Computed values

adsorbed CH3NH2 on Ni–Si-terminated NiSi(010) (lattice constants ordered b < a < c) was studied in rev-vdW-DF2, where its shortest N-Si distance (adsorbate N, surface Si) equals 1.96 angstrom, its length of the C–H bond in the adsorbed state equals 1.10 angstrom, its length of the C–N bond in the adsorbed state equals 1.49 angstrom and its largest N-H bond length inside the adsorbate equals 1.04 angstrom.
Ti(NMe2)4 adsorbed on bare CoSi2(111), ending in a Si-Co-Si trilayer (coverage 0.91 per nm², intact) was studied in rev-vdW-DF2, where its shortest adsorbate–surface N–Si distance equals 1.87 angstrom.
N2H4 adsorbed on F-terminated Si(100)-(2×1) with one F per dimer atom (coverage 0.85 per nm², intact) was studied in r²SCAN+rVV10, where its shortest adsorbate–surface N–Si distance equals 2.09 angstrom, its shortest donor-H-to-acceptor distance in N-H···F hydrogen bonds from the adsorbate equals 2.17 angstrom, its largest change in N-H bond length on adsorption equals 0.009 angstrom and its largest adsorption-induced change in N-N bond length equals 0.003 angstrom.
Within rev-vdW-DF2, SiI3N(CH3)2 surface species on an MoSi2(112) slab (tetragonal, Si-terminated) is found to have a shortest N-Si distance (adsorbate N, surface Si) of 2.17 angstrom, a length of the C–N bond in the adsorbed state of 1.50 angstrom, a length of the N–Si bond in the adsorbed state of 1.84 angstrom and a largest Si-I bond length inside the adsorbate of 2.48 angstrom.
SiClN(C(CH3)(NCH3))(CH3) adsorbed on the Si-terminated (111) surface of NiSi2 was studied in rev-vdW-DF2, where its shortest N-Si distance (adsorbate N, surface Si) equals 1.90 angstrom, its shortest Si-Ni distance (adsorbate Si, surface Ni) equals 2.23 angstrom, its nearest-neighbour distance from adsorbate Si to surface Si equals 2.28 angstrom, its largest C-N bond length inside the adsorbate equals 1.47 angstrom, its carbon–carbon bond length in the adsorbate equals 1.50 angstrom and its length of the N–Si bond in the adsorbed state equals 1.81 angstrom.